Computed values

Within DFT (r2SCAN), Cu2CrSiSe4 (Fmm2, orthorhombic) is found to have a density of states within about 0.4 eV of the Fermi level of 0.232 states/eV per atom and a spin polarisation near the Fermi level of 92.85 %.
InBiO2 (R-3m) was studied in hybrid DFT (HSE06), where its density of states within about 0.4 eV of the Fermi level equals 0.112 states/eV per atom.
LaY3Au4Ge4 (C2/m, monoclinic) was studied in DFT (r2SCAN), where its density of states within about 0.4 eV of the Fermi level equals 0.360 states/eV per atom.
TiTaV2Ge2 (P4mm, tetragonal) was studied in hybrid DFT (HSE06), where its density of states within about 0.4 eV of the Fermi level equals 0.318 states/eV per atom.
Within DFT-PBEsol, LaAl2Si2 (P-3m1, trigonal) is found to have a density of states within about 0.4 eV of the Fermi level of 0.351 states/eV per atom.
A neutral gallium-on-indium antisite defect (GaIn) in Nb4InGaB2 (P-6m2, hexagonal) (32-atom host supercell) was studied in rev-vdW-DF2, where its density of states within about 0.4 eV of the Fermi level equals 0.336 states/eV per atom.
A neutral iron monovacancy (VFe) (site 1 of 6) in MnFe14Zn (Cmmm, orthorhombic) (32-atom host supercell) was studied in r²SCAN+rVV10, where its density of states within about 0.4 eV of the Fermi level equals 0.702 states/eV per atom, its spin polarisation near the Fermi level equals -55.34 %, its net spin moment of the cell equals 78.13 μB and its largest spin moment on one atom equals 3.370 μB.
Within DFT-PBEsol, Pd12InSb3 (P4/mmm, tetragonal) is found to have a density of states within about 0.4 eV of the Fermi level of 0.460 states/eV per atom.
Zr4NbC5 (R-3m, rhombohedral) was studied in WC, where its density of states within about 0.4 eV of the Fermi level equals 0.237 states/eV per atom.
A neutral hafnium monovacancy (VHf) in HfTi2TaN4 (Pmm2, orthorhombic) (32-atom host supercell) was studied in mBEEF, where its density of states within about 0.4 eV of the Fermi level equals 0.311 states/eV per atom.
Within DFT (r2SCAN), a germanium dopant on an antimony site (GeSb) (9-fold site) in Pd2Sb (Cc, monoclinic) (1 of 12 replaced) is found to have a density of states within about 0.4 eV of the Fermi level of 0.307 states/eV per atom.
Within hybrid DFT (HSE06), a neutral indium-on-magnesium antisite defect (InMg) (13-fold site) in Mg6ZnIn2 (P-62m, hexagonal) (27-atom host supercell) is found to have a density of states within about 0.4 eV of the Fermi level of 0.344 states/eV per atom.
A carbon dopant on a nitrogen site (CN) (site 1 of 8) in ZrTiN2 (P4mm, tetragonal) (with 6.25% carbon) was studied in DFT (r2SCAN), where its density of states within about 0.4 eV of the Fermi level equals 0.393 states/eV per atom.
A gallium dopant on a copper site (GaCu) (site 2 of 3) in eta2-AlCu (C2/m, monoclinic) (with 10% gallium) was studied in HSEsol, where its density of states within about 0.4 eV of the Fermi level equals 0.189 states/eV per atom.
NpSbTe (P4/nmm, tetragonal) was studied in r²SCAN-L, where its density of states within about 0.4 eV of the Fermi level equals 0.696 states/eV per atom, its spin polarisation near the Fermi level equals 68.83 % and its largest spin moment on one atom equals 3.768 μB.
RuCo3Ni3 (I4mm, tetragonal) was studied in DFT-PBEsol, where its density of states within about 0.4 eV of the Fermi level equals 1.269 states/eV per atom, its spin polarisation near the Fermi level equals -40.46 % and its largest spin moment on one atom equals 1.738 μB.
A neutral rhodium-on-vanadium antisite defect (Rh_V) (site 2 of 4) in V15Rh (Pm-3m, cubic) (32-atom host supercell) was studied in optB88-vdW, where its density of states within about 0.4 eV of the Fermi level equals 1.284 states/eV per atom.
Hf2TiVMo8 (P-4m2, tetragonal) was studied in OFR2, where its density of states within about 0.4 eV of the Fermi level equals 0.705 states/eV per atom.
PuZnPd (Imma, orthorhombic) was studied in hybrid DFT (HSE06), where its density of states within about 0.4 eV of the Fermi level equals 0.571 states/eV per atom, its spin polarisation near the Fermi level equals 6.33 % and its largest spin moment on one atom equals 5.063 μB.
Within r²SCAN+D3(BJ)-ATM, a neutral cadmium monovacancy (VCd) in ZrCd3 (Pm-3m, cubic) (32-atom host supercell) is found to have a density of states within about 0.4 eV of the Fermi level of 0.752 states/eV per atom.
Nb3AsTe3 (P63/m, hexagonal) was studied in DFT (LDA), where its density of states within about 0.4 eV of the Fermi level equals 0.466 states/eV per atom.
Within DFT (LDA), a selenium dopant on a tellurium site (SeTe) (next to 1 Bi and 5 Sn) in Sn4BiTe5 (I4/m, tetragonal) (1 of 15 replaced) is found to have a density of states within about 0.4 eV of the Fermi level of 0.377 states/eV per atom.
Mg5Rh2Pt (Pbam, orthorhombic) was studied in LAK, where its density of states within about 0.4 eV of the Fermi level equals 0.369 states/eV per atom.
A zinc dopant on a palladium site (ZnPd) (site 2 of 5) in MnPd14Ga (P4/mmm, tetragonal) (1 of 28 replaced) was studied in HISS, where its density of states within about 0.4 eV of the Fermi level equals 0.336 states/eV per atom, its spin polarisation near the Fermi level equals -29.75 % and its largest spin moment on one atom equals 4.517 μB.